With transition-state theory on r2SCAN+rVV10 (no better than guessing on published processes), we obtain for the initial uptake of MoF6 with no inhibitor on TiN(111), with a full layer of NH in the places of the next N versus amorphous Si3N4 with 4.3 NH2 and 4.3 NH per nm² (precursor at 10 Pa) (remark: this method missed its lab check on sticking probabilities; first steps on ideal surfaces, not a film's selectivity; one patch of a glass that a learned potential made; the slab has a lower form; this approach missed its lab check on selectivity; uptake on NH-covered TiN may be too high) a log10 of the adsorption rate ratio NH-covered TiN/Si3N4 at 250 °C of 0.2 and a log10 of the adsorption rate ratio NH-covered TiN/Si3N4 at 400 °C of 1.0.